Calculated properties

With r2SCAN+rVV10, we obtain for C₁₀H₂₀CuN₂O₆ [P2₁/c, No. 14] a n(C 2p) per atom summed over filled states of 2.6, a DOS-weighted average of E − E_VBM over occupied C 2p states of -5.64 eV, a n(O 2p) per atom summed over filled states of 4.7 and a DOS-weighted average of E − E_VBM over occupied O 2p states of -4.20 eV.